With r²SCAN shifted to the HSE06 gap, we obtain for trigonal RbAsP2O8 (#147) a refractive index perpendicular to the c axis at 589 nm of 1.63 and a real part of the refractive index for E ∥ c at 589 nm of 1.68.

With r²SCAN, we obtain for Sr2Pt6BAs (I4mm) a calculated band-gap energy (incl. SOC) of 0.00 eV.

With r²SCAN+rVV10, we obtain for tetragonal AcPaS4 (#123) an effective hole mass parallel to the ab plane of 0.41 m_0 and a m*h,∥c of 2.0 m_0.

With r²SCAN+rVV10, we obtain for monoclinic NbWSeS3 (#6) an average QTAIM charge of Nb of 1.69 e, an average QTAIM charge of W of 1.37 e, an average QTAIM charge of Se of -0.59 e and an average QTAIM charge of S of -0.82 e.

Calculations on monoclinic SrFeF5 (#15) with r²SCAN+U yield a ⟨μ_spin(Fe)⟩ including induced moments of 5 Bohr magnetons.

Calculations on monoclinic Ba3Au2Zn4 (#12) with r²SCAN yield a C46 of -1.2 GPa.

Calculations on YbTi2Al20 (Fd-3m) with r²SCAN yield a calculated band gap Eg of 0.00 eV.

With r²SCAN, we obtain for Li4Al3Si3O12Cl (P-43n) a Pugh ratio (K/G) of 1.60, a P-wave velocity VP of 6.77 km s⁻¹, a sound velocity vT (shear mode) of 3.95 km s⁻¹, an average speed of sound of 4.38 km s⁻¹, a θD of 555 K and a minimum lattice contribution to the thermal conductivity of 1.5 W/(m K).